Calculated properties

With r2SCAN+U, we obtain for Fe3Rb4F12 in C2/m, monoclinic a valence band edge splitting ΔEv between spin channels of 2.06 eV and an energy separation between the spin-up and spin-down conduction band minima of 1.79 eV. Calculations on GdBr3·6H2O in P2/c with r2SCAN+rVV10 yield a valence band edge splitting ΔEv between spin channels of 0.01 eV and an energy separation between the spin-up and spin-down conduction band minima of 0.97 eV.